Calculated properties

Ca₂ZnO₃ (Immm, no. 71)
functional: DFT (r2SCAN)
elastic constant (C44): 71.3 GPa
elastic constant (C55): 3.9 GPa
elastic constant (C66): 77.8 GPa

LiUO₂(PO₄)·4H₂O (P4/n, no. 85)
functional: r2SCAN+rVV10
elastic constant (C16): -7.9 GPa

RbNi₂F₆ (Fd3̄m, no. 227)
functional: r2SCAN+U
elastic constant (C11): 104 GPa
elastic constant (C12): 44.5 GPa
elastic constant (C44): 32.8 GPa

PtSbSe (Pmn2₁, no. 31)
functional: DFT (r2SCAN)
elastic constant (C11): 155 GPa
elastic constant (C12): 82.7 GPa
elastic constant (C13): 77.5 GPa
elastic constant (C22): 146 GPa
elastic constant (C23): 87.3 GPa
elastic constant (C33): 170 GPa

K₂Na₂Nd₄Nb₂O₁₃ (C2/c, no. 15)
functional: DFT (r2SCAN)
elastic constant (C44): 42.1 GPa
elastic constant (C55): 45.9 GPa
elastic constant (C66): 35.9 GPa
elastic constant (C15): -10.5 GPa
elastic constant (C25): 3.5 GPa
elastic constant (C35): -21.7 GPa

Tm₄O₄(BO₃)Cl (P2₁/c, no. 14)
functional: DFT (r2SCAN)
elastic constant (C44): 106 GPa
elastic constant (C55): 35.1 GPa
elastic constant (C66): 36.5 GPa
elastic constant (C15): -9.2 GPa
elastic constant (C25): -15.3 GPa
elastic constant (C35): -38.4 GPa

Ca(VO)₂(PO₄)₂·4H₂O (P1, no. 1)
functional: r2SCAN+U
elastic constant (C44): 22.8 GPa
elastic constant (C55): 27.0 GPa
elastic constant (C66): 39.1 GPa
elastic constant (C14): -0.8 GPa
elastic constant (C15): -1.0 GPa
elastic constant (C16): -0.6 GPa

Y₃Mg₃ZnGa₂ (P6̄2m, no. 189)
functional: DFT (r2SCAN)
elastic constant (C11): 107 GPa
elastic constant (C12): 25.9 GPa
elastic constant (C13): 52.3 GPa
elastic constant (C33): 91.4 GPa
elastic constant (C44): 64.6 GPa

ZrTi₂ (Cmcm, no. 63)
functional: DFT (r2SCAN)
remark: elastically unstable
elastic constant (C11): 169 GPa
elastic constant (C12): 80.0 GPa
elastic constant (C13): 69.1 GPa
elastic constant (C22): 164 GPa
elastic constant (C23): 79.4 GPa
elastic constant (C33): 173 GPa

YAgTeSe (P2₁, no. 4)
functional: r2SCAN+rVV10
elastic constant (C44): 40.1 GPa
elastic constant (C55): 28.5 GPa
elastic constant (C66): 28.9 GPa
elastic constant (C15): -0.5 GPa
elastic constant (C25): 2.7 GPa
elastic constant (C35): -3.5 GPa

C₁₈H₁₀N₄O₄Zn (P1̄, no. 2)
functional: r2SCAN+rVV10
elastic constant (C11): 29.1 GPa
elastic constant (C12): 13.7 GPa
elastic constant (C13): 18.0 GPa
elastic constant (C22): 55.6 GPa
elastic constant (C23): 13.2 GPa
elastic constant (C33): 46.2 GPa

Y2CrN4 (P21/m)
functional: DFT (r2SCAN)
remark: elastically unstable
elastic constant (C46): -26.8 GPa

FePd (Pmma)
functional: DFT (r2SCAN)
elastic constant (C11): 277 GPa
elastic constant (C12): 94.8 GPa
elastic constant (C13): 113 GPa
elastic constant (C22): 321 GPa
elastic constant (C23): 125 GPa
elastic constant (C33): 296 GPa

MnZr2Se4 (C2/m)
functional: DFT (r2SCAN)
elastic constant (C44): 34.3 GPa
elastic constant (C55): 28.7 GPa
elastic constant (C66): 47.6 GPa
elastic constant (C15): -2.3 GPa
elastic constant (C25): -1.7 GPa
elastic constant (C35): 0.3 GPa

Hf₄Zn₂In₅ (P2/m, no. 10)
functional: DFT (r2SCAN)
elastic constant (C44): 73.3 GPa
elastic constant (C55): 51.8 GPa
elastic constant (C66): 76.8 GPa
elastic constant (C15): -1.0 GPa
elastic constant (C25): 6.6 GPa
elastic constant (C35): -0.8 GPa

Er₂Au₂Sn (P4₂/mnm, no. 136)
functional: DFT (r2SCAN)
elastic constant (C11): 140 GPa
elastic constant (C12): 84.4 GPa
elastic constant (C13): 66.8 GPa
elastic constant (C33): 124 GPa
elastic constant (C44): 50.9 GPa
elastic constant (C66): 47.0 GPa

C₈H₁₀N₄NiO₆S₂ (P1̄, no. 2)
functional: r2SCAN+rVV10
elastic constant (C44): 25.1 GPa
elastic constant (C55): 21.4 GPa
elastic constant (C66): 27.0 GPa
elastic constant (C14): 1.5 GPa
elastic constant (C15): -9.5 GPa
elastic constant (C16): -24.6 GPa

cesium nickel hexacyanoferrate(II) (Fm3̄m, no. 225)
functional: DFT (r2SCAN)
elastic constant (C11): 137 GPa
elastic constant (C12): 28.8 GPa
elastic constant (C44): 8.5 GPa

Sr4Al6O12Se (I-43m)
functional: DFT (r2SCAN)
elastic constant (C11): 122 GPa
elastic constant (C12): 71.2 GPa
elastic constant (C44): 42.8 GPa

Y₃Pd₂Zn₄ (C2/m, no. 12)
functional: DFT (r2SCAN)
elastic constant (C44): 21.7 GPa
elastic constant (C55): 24.7 GPa
elastic constant (C66): 26.7 GPa
elastic constant (C15): -13.4 GPa
elastic constant (C25): -11.5 GPa
elastic constant (C35): -18.0 GPa

Nb6VMo5 (Immm)
functional: DFT (r2SCAN)
elastic constant (C44): 57.5 GPa
elastic constant (C55): 116 GPa
elastic constant (C66): 51.3 GPa

Tl₂Fe₂Cl₇ (Cm, no. 8)
functional: r2SCAN+U+rVV10
elastic constant (C44): 6.3 GPa
elastic constant (C55): 6.1 GPa
elastic constant (C66): 1.7 GPa
elastic constant (C15): 3.0 GPa
elastic constant (C25): 3.2 GPa
elastic constant (C35): 0.1 GPa

Ni₂P₂Se₃S₃ (P1, no. 1)
functional: r2SCAN+rVV10
elastic constant (C11): 142 GPa
elastic constant (C12): 37.7 GPa
elastic constant (C13): 7.6 GPa
elastic constant (C22): 138 GPa
elastic constant (C23): 8.6 GPa
elastic constant (C33): 34.8 GPa

copper(II) pyrovanadate (C2/c, no. 15)
functional: DFT (r2SCAN)
elastic constant (C46): -15.5 GPa

Sc₆AsP₂Te₃ (C2/m, no. 12)
functional: DFT (r2SCAN)
elastic constant (C11): 153 GPa
elastic constant (C12): 40.4 GPa
elastic constant (C13): 51.5 GPa
elastic constant (C22): 153 GPa
elastic constant (C23): 51.5 GPa
elastic constant (C33): 142 GPa

C24H20FeN10O2 (P-1)
functional: r2SCAN+rVV10
elastic constant (C44): 21.6 GPa
elastic constant (C55): 9.2 GPa
elastic constant (C66): 13.7 GPa
elastic constant (C14): -4.8 GPa
elastic constant (C15): 1.9 GPa
elastic constant (C16): -7.5 GPa

C₁₂H₈AgN₂O₄ (P2₁/c, no. 14)
functional: r2SCAN+rVV10
elastic constant (C44): 14.6 GPa
elastic constant (C55): 11.3 GPa
elastic constant (C66): 10.6 GPa
elastic constant (C15): 0.8 GPa
elastic constant (C25): -5.0 GPa
elastic constant (C35): -1.5 GPa

C16H12N2NiO5 (P-1)
functional: r2SCAN+rVV10
elastic constant (C44): 12.5 GPa
elastic constant (C55): 7.8 GPa
elastic constant (C66): 7.0 GPa
elastic constant (C14): 1.1 GPa
elastic constant (C15): -1.3 GPa
elastic constant (C16): -3.3 GPa

Hf3CN2 (Immm)
functional: DFT (r2SCAN)
elastic constant (C11): 517 GPa
elastic constant (C12): 116 GPa
elastic constant (C13): 171 GPa
elastic constant (C22): 587 GPa
elastic constant (C23): 120 GPa
elastic constant (C33): 501 GPa

C₁₆H₁₀S₂ (P1̄, no. 2)
functional: r2SCAN+rVV10
elastic constant (C45): -2.6 GPa
elastic constant (C46): 0.6 GPa
elastic constant (C56): -1.4 GPa

Sc₄MnRh₅ (P4/mmm, no. 123)
functional: DFT (r2SCAN)
elastic constant (C11): 255 GPa
elastic constant (C12): 105 GPa
elastic constant (C13): 101 GPa
elastic constant (C33): 260 GPa
elastic constant (C44): 63.3 GPa
elastic constant (C66): 67.0 GPa

BaLaCuTiO₆ (Pmma, no. 51)
functional: DFT (r2SCAN)
elastic constant (C11): 325 GPa
elastic constant (C12): 108 GPa
elastic constant (C13): 104 GPa
elastic constant (C22): 331 GPa
elastic constant (C23): 111 GPa
elastic constant (C33): 342 GPa